Computed values

Compound & System & Method & Remark & Result \\
\hline
pair of neutral K and Hf atoms in vacuum & lowest-lying state found, central collision (b = 0), energy in the centre-of-mass frame & scalar-relativistic ωB97M-V & not checked against measurements & distance of closest approach at 300 eV 0.837 Å; distance of closest approach at 1000 eV 0.599 Å; distance of closest approach at 3000 eV 0.4263 Å \\
pair of neutral O and Se atoms in vacuum & lowest-lying state found, central collision (b = 0), energy in the centre-of-mass frame & scalar-relativistic PBE0 & not checked against measurements & distance of closest approach at 1 eV 1.286 Å; distance of closest approach at 3 eV 1.247 Å; distance of closest approach at 10 eV 1.155 Å; distance of closest approach at 30 eV 1.019 Å; distance of closest approach at 100 eV 0.824 Å; distance of closest approach at 300 eV 0.613 Å \\
an isolated pair of neutral In and Os atoms & lowest electronic state found, head-on collision, by centre-of-mass energy & scalar-relativistic CCSD(T) & not checked against measurements; lacks spin-orbit coupling, which matters here & distance of closest approach at 10 eV 1.765 Å; distance of closest approach at 100 eV 1.243 Å \\
pair of neutral Si and Zr atoms in vacuum & lowest-lying state found, central collision (b = 0), energy in the centre-of-mass frame & scalar-relativistic LDA & not checked against measurements & distance of closest approach at 1 eV 1.713 Å; distance of closest approach at 3 eV 1.648 Å; distance of closest approach at 10 eV 1.488 Å; distance of closest approach at 30 eV 1.279 Å; distance of closest approach at 100 eV 1.015 Å; distance of closest approach at 300 eV 0.751 Å \\
pair of neutral Ge and Cd atoms in vacuum & lowest-lying state found, central collision (b = 0), energy in the centre-of-mass frame & scalar-relativistic PBE0 & not checked against measurements & distance of closest approach at 1 eV 2.035 Å; distance of closest approach at 3 eV 1.878 Å; distance of closest approach at 10 eV 1.636 Å; distance of closest approach at 30 eV 1.387 Å; distance of closest approach at 100 eV 1.119 Å; distance of closest approach at 300 eV 0.886 Å \\
an isolated pair of neutral Xe and W atoms & lowest electronic state found, head-on collision, by centre-of-mass energy & scalar-relativistic CCSD(T) & not checked against measurements; lacks spin-orbit coupling, which matters here; less sure, as one determinant describes the pair poorly & distance of closest approach at 3 eV 2.190 Å \\
an isolated pair of neutral B and Nb atoms & lowest electronic state found, head-on collision, by centre-of-mass energy & scalar-relativistic CCSD(T) & not checked against measurements & distance of closest approach at 1 eV 1.416 Å; distance of closest approach at 3 eV 1.350 Å; distance of closest approach at 10 eV 1.214 Å; distance of closest approach at 30 eV 1.025 Å; distance of closest approach at 100 eV 0.793 Å; distance of closest approach at 300 eV 0.578 Å \\
pair of neutral Ti and Rb atoms in vacuum & lowest-lying state found, central collision (b = 0), energy in the centre-of-mass frame & scalar-relativistic Hartree-Fock & not checked against measurements & distance of closest approach at 3 eV 2.265 Å; distance of closest approach at 10 eV 1.774 Å; distance of closest approach at 30 eV 1.429 Å; distance of closest approach at 100 eV 1.083 Å; distance of closest approach at 300 eV 0.818 Å; distance of closest approach at 1000 eV 0.561 Å \\
an isolated pair of neutral Ne and Ir atoms & lowest electronic state found, head-on collision, by centre-of-mass energy & scalar-relativistic ωB97M-V & not checked against measurements & distance of closest approach at 300 eV 0.732 Å; distance of closest approach at 1000 eV 0.521 Å; distance of closest approach at 3000 eV 0.3563 Å \\
pair of neutral Li and Ag atoms in vacuum & lowest-lying state found, central collision (b = 0), energy in the centre-of-mass frame & scalar-relativistic ωB97M-V & not checked against measurements & distance of closest approach at 1 eV 1.590 Å; distance of closest approach at 3 eV 1.449 Å; distance of closest approach at 10 eV 1.215 Å; distance of closest approach at 30 eV 0.979 Å; distance of closest approach at 100 eV 0.721 Å; distance of closest approach at 300 eV 0.506 Å \\
pair of neutral Fe and Ni atoms in vacuum & lowest-lying state found, central collision (b = 0), energy in the centre-of-mass frame & scalar-relativistic MP2 & not checked against measurements; far from CCSD(T), as second order isn't enough & distance of closest approach at 10 eV 1.334 Å; distance of closest approach at 30 eV 1.129 Å \\
pair of neutral Ne and Br atoms in vacuum & lowest-lying state found, central collision (b = 0), energy in the centre-of-mass frame & scalar-relativistic ωB97M-V & not checked against measurements & distance of closest approach at 1000 eV 0.4456 Å; distance of closest approach at 3000 eV 0.2922 Å \\
pair of neutral Na and Xe atoms in vacuum & lowest-lying state found, central collision (b = 0), energy in the centre-of-mass frame & scalar-relativistic CCSD(T) & not checked against measurements & distance of closest approach at 1 eV 2.446 Å; distance of closest approach at 3 eV 2.098 Å; distance of closest approach at 10 eV 1.723 Å; distance of closest approach at 30 eV 1.367 Å; distance of closest approach at 100 eV 1.019 Å; distance of closest approach at 300 eV 0.773 Å \\
pair of neutral P and Bi atoms in vacuum & lowest-lying state found, central collision (b = 0), energy in the centre-of-mass frame & scalar-relativistic LDA & not checked against measurements & distance of closest approach at 300 eV 0.849 Å; distance of closest approach at 1000 eV 0.607 Å; distance of closest approach at 3000 eV 0.4217 Å \\
pair of neutral Cd and Ba atoms in vacuum & lowest-lying state found, central collision (b = 0), energy in the centre-of-mass frame & scalar-relativistic MP2 & not checked against measurements & distance of closest approach at 1000 eV 0.735 Å \\
pair of neutral N and Co atoms in vacuum & lowest-lying state found, central collision (b = 0), energy in the centre-of-mass frame & scalar-relativistic MP2 & not checked against measurements & distance of closest approach at 30 eV 0.892 Å; distance of closest approach at 100 eV 0.700 Å; distance of closest approach at 300 eV 0.536 Å; distance of closest approach at 1000 eV 0.3599 Å; distance of closest approach at 3000 eV 0.2235 Å \\
an isolated pair of neutral Rb and Mo atoms & lowest electronic state found, head-on collision, by centre-of-mass energy & scalar-relativistic CCSD(T) & not checked against measurements; less sure, as one determinant describes the pair poorly & distance of closest approach at 1 eV 2.369 Å; distance of closest approach at 3 eV 2.095 Å \\
pair of neutral Zr and Rh atoms in vacuum & lowest-lying state found, central collision (b = 0), energy in the centre-of-mass frame & scalar-relativistic Hartree-Fock & not checked against measurements & distance of closest approach at 1000 eV 0.676 Å; distance of closest approach at 3000 eV 0.4784 Å \\
an isolated pair of neutral Ir and Bi atoms & lowest electronic state found, head-on collision, by centre-of-mass energy & scalar-relativistic Hartree-Fock & not checked against measurements; lacks spin-orbit coupling, which matters here & distance of closest approach at 1 eV 2.267 Å; distance of closest approach at 3 eV 2.106 Å; distance of closest approach at 10 eV 1.860 Å; distance of closest approach at 30 eV 1.612 Å; distance of closest approach at 100 eV 1.324 Å \\
pair of neutral O and Cl atoms in vacuum & lowest-lying state found, central collision (b = 0), energy in the centre-of-mass frame & scalar-relativistic r2SCAN & not checked against measurements & distance of closest approach at 1 eV 1.222 Å; distance of closest approach at 3 eV 1.172 Å; distance of closest approach at 10 eV 1.066 Å; distance of closest approach at 30 eV 0.925 Å; distance of closest approach at 100 eV 0.739 Å; distance of closest approach at 300 eV 0.543 Å \\
K + K system (two neutral atoms in free space) & lowest-lying state found, central collision (b = 0), energy in the centre-of-mass frame & scalar-relativistic PBE0 & not checked against measurements & distance of closest approach at 1000 eV 0.4686 Å; distance of closest approach at 3000 eV 0.3036 Å \\
pair of neutral Cr and Pd atoms in vacuum & lowest-lying state found, central collision (b = 0), energy in the centre-of-mass frame & scalar-relativistic LDA & not checked against measurements & distance of closest approach at 1000 eV 0.599 Å; distance of closest approach at 3000 eV 0.4179 Å \\
an isolated pair of neutral Co and Bi atoms & lowest electronic state found, head-on collision, by centre-of-mass energy & scalar-relativistic CCSD(T) & not checked against measurements; lacks spin-orbit coupling, which matters here & distance of closest approach at 30 eV 1.426 Å; distance of closest approach at 300 eV 0.906 Å \\
pair of neutral Ti and Fe atoms in vacuum & lowest-lying state found, central collision (b = 0), energy in the centre-of-mass frame & scalar-relativistic r2SCAN & not checked against measurements & distance of closest approach at 300 eV 0.687 Å; distance of closest approach at 1000 eV 0.507 Å; distance of closest approach at 3000 eV 0.341 Å \\